DFT results

Task: estimate the hybrid DFT (HSE06) result for the complex formed by substitutional zirconium on the silicon site and an oxygen self-interstitial in alpha-quartz silica (charge +2, spin 1, about C1 symmetry).
Answer: net spin on all the O atoms 1.98 electrons, net spin on all the Si atoms 0.02 electrons and net spin on all the Zr atoms 0.00 electrons

Task: estimate the PBEsol on HSE06 geometries result for substitutional antimony on the zinc site in zinc oxide (charge +2, spin 1/2, about C3v symmetry) (remark: this charge is never the stable one).
Answer: net spin on all the O atoms 0.71 electrons, net spin on all the Sb atoms 0.19 electrons and net spin on all the Zn atoms 0.10 electrons